Calculated properties

- Rh5Zn (P4/mmm), (101) surface, 7.8 Å film: DFT-PBEsol electron work function 4.67 eV